Calculated properties

rhombohedral La8Ge3Se5 [R-3m, rhombohedral], neutral selenium vacancy (VSe) (site 3 of 3), 32 atoms per supercell, pure elements as reference by LDA (remark: doubtful: it includes the strain energy of another functional's geometry) => formation energy E_f 4.73 eV
monoclinic Zr2TaS5Te [Cm, monoclinic] by r²SCAN+D3(BJ) => average distance d_avg from S to the 3 nearest atoms 2.527 angstrom
Pd5Sn [R32], neutral Sn vacancy, 24-atom cell, Sn-rich by r²SCAN+rVV10 => formation energy E_f 3.80 eV
(101) tetragonal Ti4VFe5 surface [P4/mmm, tetragonal], 11.4 Å slab by r²SCAN (remark: doubtful) => surface energy σ 2.59 J/m^2
rhombohedral Mg4PtSi2 [R-3m, rhombohedral], zinc atom occupying a platinum lattice site (ZnPt), substituted fraction x = 1/4 by r²SCAN+SOC => D(E) averaged from about 0.4 eV below to about 0.4 eV above EF 0.295 states/eV per atom
LaZnGa3, (100)-cut slab, ca. 9 Å thick, outermost gallium exchanged for thallium by r²SCAN => workfunction 3.93 eV
monoclinic Mg3Zn5O8 [Pm, monoclinic] by r²SCAN => unit-cell parameter a 5.582 angstrom, unit-cell edge length b 3.225 angstrom, length of lattice vector c 10.68 angstrom, ρ 4.628 g/cm^3, mean nearest-neighbour distance 1.969 angstrom, conventional-cell β 100.1 degrees
(110) cubic MgLa2Zn surface [Fm-3m, cubic], 10.7 Å slab by r²SCAN => mean nearest-neighbour distance 3.216 angstrom, separation of the film's two opposite outermost atomic planes 8.247 angstrom, minimum interatomic distance 3.179 angstrom
(110) monoclinic La3Ag4Sn2Ge2 surface [C2/m, monoclinic], 6.5 Å slab by PBEsol => workfunction 3.35 eV
monoclinic Ti2ZrMoTe8 [P2/m, monoclinic], freestanding sheet, 2 layers thick by LDA (remark: not the ground state; doubtful) => workfunction 5.07 eV
rhombohedral Cr2TiTa2C5 [R3m, rhombohedral], niobium atom occupying a titanium lattice site (NbTi), substituted fraction x = 1/4 by r²SCAN (remark: not the ground state; doubtful: two programs disagree under PBEsol) => total spin magnetic moment of the cell 18.46 Bohr magnetons
cubic YRhZn4 [F-43m, cubic], scandium atom occupying an yttrium lattice site (ScY), substituted fraction x = 1/4 by HSE06 (remark: doubtful: it includes the strain energy of another functional's geometry) => energy of substitution 0.05 eV